Relaxed structures from a DFT study of the gas-phase abstraction Mo(PhMe)2 + CH3 → Mo(cyclo[C(CH2)CHCHCHCHCH])(PhMe) + CH4

They can include metastable forms and fragments. Learned potentials proposed many of the starting structures.

A free molecule (14 C, 16 H and 1 Mo atoms, singlet), relaxed in ωB97X-D3(BJ):
31
pbc="F F F"
Mo -0.501 0.449 -0.074
C 1.143 -2.346 -1.227
H 1.043 -2.896 -0.28
H 2.132 -1.862 -1.238
H 1.114 -3.078 -2.051
C 0.044 -1.326 -1.375
C -1.242 -1.554 -0.803
H -1.416 -2.461 -0.219
C -2.29 -0.607 -0.964
H -3.263 -0.788 -0.502
C -2.062 0.586 -1.703
H -2.859 1.325 -1.809
C -0.787 0.822 -2.286
H -0.603 1.741 -2.845
C 0.256 -0.129 -2.121
H 1.24 0.066 -2.554
C 2.218 -0.667 1.719
H 2.905 -0.635 0.86
H 1.838 -1.695 1.815
H 2.8 -0.434 2.627
C 1.087 0.311 1.539
C -0.188 0.068 2.13
H -0.354 -0.861 2.683
C -1.249 1.002 1.987
H -2.225 0.791 2.429
C -1.046 2.201 1.249
H -1.865 2.911 1.122
C 0.223 2.461 0.662
H 0.381 3.373 0.084
C 1.279 1.52 0.808
H 2.246 1.715 0.338

A free molecule (14 C, 15 H and 1 Mo atoms, doublet), relaxed in ωB97X-D3(BJ):
30
pbc="F F F"
Mo 0.142 0.425 -0.61
C -0.816 -3.04 0.763
H -1.85 -3.371 0.637
H -0.253 -3.419 1.621
C -0.253 -2.175 -0.107
C -0.962 -1.5 -1.218
H -2.048 -1.599 -1.282
C -0.266 -1.007 -2.348
H -0.819 -0.7 -3.238
C 1.138 -0.78 -2.281
H 1.676 -0.351 -3.128
C 1.809 -1.063 -1.059
H 2.864 -0.804 -0.949
C 1.08 -1.555 0.053
H 1.612 -1.698 0.997
C 0.085 0.445 2.777
H -0.238 1.064 3.63
H 1.146 0.193 2.922
H -0.495 -0.489 2.784
C -0.117 1.186 1.481
C 0.978 1.86 0.838
H 1.967 1.839 1.298
C 0.78 2.559 -0.4
H 1.622 3.061 -0.878
C -0.497 2.564 -1.018
H -0.634 3.052 -1.985
C -1.562 1.821 -0.439
H -2.524 1.752 -0.949
C -1.375 1.158 0.829
H -2.189 0.572 1.259

The reactants' complex (15 C, 19 H and 1 Mo atoms, doublet), relaxed in ωB97X-D3(BJ):
35
pbc="F F F"
Mo -0.05 0.409 -0.64
C 2.369 -1.802 0.416
H 3.141 -1.027 0.539
H 1.901 -1.977 1.396
H 2.871 -2.734 0.107
C 1.342 -1.382 -0.602
C -0.001 -1.85 -0.517
H -0.294 -2.491 0.318
C -0.967 -1.48 -1.492
H -1.996 -1.835 -1.4
C -0.598 -0.633 -2.572
H -1.342 -0.332 -3.312
C 0.741 -0.167 -2.675
H 1.028 0.494 -3.495
C 1.701 -0.54 -1.696
H 2.724 -0.162 -1.769
C 1.556 1.091 2.328
H 2.566 1.034 1.895
H 1.577 1.838 3.14
H 1.32 0.113 2.774
C 0.541 1.464 1.28
C -0.815 1.037 1.396
H -1.108 0.403 2.236
C -1.783 1.411 0.425
H -2.813 1.062 0.522
C -1.405 2.221 -0.68
H -2.142 2.494 -1.438
C -0.059 2.663 -0.802
H 0.241 3.276 -1.655
C 0.904 2.285 0.173
H 1.941 2.61 0.064
C -3.271 -1.873 1.434
H -4.229 -1.771 0.92
H -3.207 -2.483 2.337
H -2.386 -1.365 1.044
